interstitial H near Si₃N₄ on polar GaN faces, 3.7 Å into the GaN from interface 1, the Ga face, (0001), of GaN against Si3N4, bonded to 1 N at charge +1, bonded to 2 Ga at charge -1; TASK (remark: one site in one model; shallow levels aren't counted; its depth differs with its charge); lowest-energy charge state with the Fermi level at the GaN valence band edge: 1 e; equilibrium charge state with E_F at the conduction band edge of GaN: -1 e
interstitial H in the near-interface region of the Al₂SiO₅/GaN(0001) system, 2.8 Å into the amorphous Al2SiO5 from interface 2, the N face, (000-1), of GaN against Al2SiO5, bonded to 1 O at charge +1, bonded to 1 Al at charge -1; TASK (remark: one site in one model; shallow levels aren't counted; its depth differs with its charge); lowest-energy charge state with the Fermi level at the GaN valence band edge: 1 e; equilibrium charge state with E_F at the conduction band edge of GaN: -1 e
an N vacancy near the interface of Al2O3 on GaN(0001), 0.9 Å into the GaN from interface 2, the N face, (000-1), of GaN against Al2O3; TASK (remark: one site in one model; shallow levels aren't counted; includes a wider rearrangement of the stack; the defect moves or rebonds away from this site); lowest-energy charge state with the Fermi level at the GaN valence band edge: 3 e; equilibrium charge state with E_F at the conduction band edge of GaN: 1 e
N vacancy with added O near the HfO₂/GaN(0001) interface, 1.5 Å into the GaN from interface 1, the Ga face, (0001), of GaN against HfO2; TASK (remark: one site in one model; shallow levels aren't counted; its depth differs with its charge); lowest-energy charge state with the Fermi level at the GaN valence band edge: 1 e; equilibrium charge state with E_F at the conduction band edge of GaN: -1 e
interstitial H near SiO₂ on polar GaN faces, 1.5 Å into the amorphous SiO2 from interface 1, the Ga face, (0001), of GaN against SiO2, bonded to 1 O at charge +1, bonded to 1 Ga at charge -1; HISS (remark: one site in one model; shallow levels aren't counted); lowest-energy charge state with the Fermi level at the GaN valence band edge: 1 e; equilibrium charge state with E_F at the conduction band edge of GaN: -1 e
missing nitrogen atom near the interface of Al₀.₅Ga₀.₅N coherently grown on GaN(0001), 1.5 Å into the Al0.5Ga0.5N from interface 2, the N face, (000-1), of GaN against Al0.5Ga0.5N, at a site bonded to 2 Al + 2 Ga; TASK (remark: one site in one model; shallow levels aren't counted); lowest-energy charge state with the Fermi level at the GaN valence band edge: 1 e; equilibrium charge state with E_F at the conduction band edge of GaN: -1 e
Ga vacancy near the pseudomorphic Al₀.₂₅Ga₀.₇₅N/GaN(0001) interface, 1.6 Å into the GaN from interface 2, the N face, (000-1), of GaN against Al0.25Ga0.75N, at a site bonded to 4 N; TASK (remark: one site in one model; shallow levels aren't counted; the defect moves or rebonds away from this site); lowest-energy charge state with the Fermi level at the GaN valence band edge: 3 e; equilibrium charge state with E_F at the conduction band edge of GaN: -3 e